{"compound": "NaTi2V3O12", "space_group": "R-3c", "method": "hybrid DFT (HSE06)", "calculated VBM–CBM gap [eV]": 3.6}
{"compound": "Li2CoBr4", "space_group": "#10", "method": "hybrid DFT (HSE06)", "size of the largest magnetic moment inside any cobalt atomic sphere [μ_B]": 2.69}
{"compound": "Cs3NpCl6", "space_group": "#12", "method": "r2SCAN+U", "DOS-weighted average of E − E_VBM over occupied Cl 3p states [eV]": -3.07}
{"compound": "Cu4AuGe", "space_group": "Imma", "method": "DFT (r2SCAN)", "average net Bader charge per Cu atom [e]": 0.13, "average net Bader charge per Au atom [e]": -0.49, "average net Bader charge per Ge atom [e]": -0.02}
{"compound": "Ca2Au15Bi2", "space_group": "#166", "method": "DFT (r2SCAN)", "D(EF) with spin-orbit interaction [per eV per atom]": 0.31}
{"compound": "ScZr3Sn2", "space_group": "#115", "method": "DFT (r2SCAN)", "density of states at the Fermi energy [per eV per atom]": 0.50}
{"compound": "ScGaSi", "space_group": "#12", "method": "DFT (r2SCAN)", "elastic tensor component C46 [GPa]": -23.3}
{"compound": "AlTe (aluminum monotelluride)", "space_group": "#166", "method": "r2SCAN+rVV10", "elastic shear modulus [GPa]": 15.8, "Young's modulus E [GPa]": 39.2, "Poisson's ratio (μ)": 0.24, "D_calc [g/cm^3]": 4.09, "incompressibility K [GPa]": 22.3, "Ranganathan–Ostoja-Starzewski anisotropy index": 1.9}